Simulation summary

[r²SCAN] rhombohedral perovskite lanthanum aluminium oxide, N_O-Si_Al pair, charge 0, C1 symmetry, atom: the defect's N, with 1 Si, 1 Al and 4 La as neighbours: largest eigenvalue of the on-site force-constant matrix (all other atoms held fixed) = 31.7 eV/Å², middle eigenvalue of the on-site force-constant matrix with all other atoms held fixed = 10.8 eV/Å², on-site IFC (softest axis, other atoms fixed) = 10.1 eV/Å²
[r²SCAN] wurtzite zinc monoxide, Na_Zn-Si_Zn pair, charge +1, C1 symmetry, atom: the defect's Si, with 4 O as neighbours: largest eigenvalue of the on-site force-constant matrix (all other atoms held fixed) = 43.9 eV/Å², middle eigenvalue of the on-site force-constant matrix with all other atoms held fixed = 38.3 eV/Å², on-site IFC (softest axis, other atoms fixed) = 37.5 eV/Å²
[r²SCAN] zinc-blende gallium monoarsenide (F-43m), B_Ga-Cu_Ga pair, charge -1, Cs symmetry, atom: the defect's B, with 4 As as neighbours (remark: a nearby empty level may soften the modes too much): largest eigenvalue of the on-site force-constant matrix (all other atoms held fixed) = 10.2 eV/Å², middle eigenvalue of the on-site force-constant matrix with all other atoms held fixed = 8.78 eV/Å², on-site IFC (softest axis, other atoms fixed) = 8.56 eV/Å²
[r²SCAN] zinc-blende GaP (F-43m), Si on Ga's site next to Si on Ga's site, charge +1, C2v symmetry, atom: one of the defect's two Si, with 4 P as neighbours (remark: a nearby empty level may soften the modes too much): largest eigenvalue of the on-site force-constant matrix (all other atoms held fixed) = 13.2 eV/Å², middle eigenvalue of the on-site force-constant matrix with all other atoms held fixed = 12.6 eV/Å², on-site IFC (softest axis, other atoms fixed) = 9.36 eV/Å²